Simulation summary

| crystal | symmetry | case | method | remark | result |
|---|---|---|---|---|---|
| SOD-ZnO | - | neutral O self-interstitial, supercell size: 24 atoms | r2SCAN meta-GGA | - | strong-absorption edge at α = 10 × 10⁴ cm⁻¹ 3.358 eV; reflectivity at 589 nm 10.72 %; n(589 nm) 1.945; optical extinction coefficient at a wavelength of 589 nm 0.203; n(193 nm) 1.806; optical extinction coefficient at a wavelength of 193 nm 0.340 |
| tetragonal CrFeCo2(100) slab | I-4m2 | slab thickness = 5.2 Å | DFT (PBEsol) | doubtful | avg. NN distance rNN 2.412 angstrom; vertical distance between the film's topmost and bottommost nuclei 3.467 angstrom; minimum distance between any two atoms 2.381 angstrom |
| trigonal SnSi4C3Ge2 | P3m1 | C-site P (next to 1 Si), sublattice concentration 1/9 | DFT-LDA | - | N(E) within ~0.4 eV of EF 0.181 states/eV per atom |
| rhombohedral TaSe2 | R-3m | two-dimensional crystal, 2 layers thick | rVV10 | - | energy of cleavage 0.47 J m⁻² |
| tetragonal AgSn4(101) slab | P4/nbm | slab thickness = 6.6 Å | r2SCAN meta-GGA | - | avg. NN distance rNN 2.825 angstrom; vertical distance between the film's topmost and bottommost nuclei 4.750 angstrom; minimum distance between any two atoms 2.747 angstrom |
| cubic TiMnRhCo(110) slab | F-43m | slab thickness = 8.4 Å | WC | doubtful: it includes the strain energy of another functional's geometry | surface energy 2.26 J m⁻² |
| TaNb2P3 | Cm | neutral P interstitial, 48-atom cell, from the pure elements | MACE-MPA-0 (machine-learned potential) | - | defect formation energy 2.06 eV |
| tetragonal ordered Mg0.5Hg0.5Se(110) slab | I-42d | slab thickness = 4.2 Å | HSE06 hybrid DFT | - | VBM depth below vacuum 6.40 eV |
| tetragonal Ti4CrN5(001) slab | I4/mmm | slab thickness = 10.4 Å | DFT (PBEsol) | not the ground state | E_vac − EF 3.00 eV |
| Hf3MnN | Cmcm | - | PBEsol+DMFT | - | largest screened d-shell local moment in the paramagnetic phase 0.672 μ_B; instantaneous d-shell moment (maximum over sites) 2.082 μ_B |
| rhombohedral Na4BaAs2 | R-3m | neutral As vacancy, supercell size: 28 atoms | HSE06 hybrid DFT | - | calculated largest energy gap near the Fermi level 0.568 eV; calculated gap between the highest occupied and lowest unoccupied levels 0.000 eV; total magnetization of the cell 1 μ_B; maximum local spin moment 0.033 μ_B |
| tetragonal FeCo2PtNi4 | P4mm | neutral Ni-on-Pt antisite defect, 32 atoms per supercell, pure elements as reference | DFT (PBEsol) | - | defect formation energy 0.31 eV |
| PtIBrCl | C2 | - | PET-OMat-S+D3(BJ) (machine-learned potential) | - | polycrystalline transverse sound velocity 1.260 km s⁻¹; Debye temperature from elastic constants 137.6 K |
| tetragonal Si4C(110) slab | I41/amd | slab thickness = 9.9 Å | r²SCAN+D3(BJ)-ATM | - | E_vac − EF 4.54 eV |
| monoclinic Mg2Zn5O7 | C2/m | Zn-site Cd (site 1 of 3), sublattice concentration 1/15 | HSE06 hybrid DFT | doubtful: it includes the strain energy of another functional's geometry | substitutional energy 1.32 eV |
| Sr2Mn4SiGe3 | Amm2 | - | r2SCAN meta-GGA | - | incompressibility 61 GPa |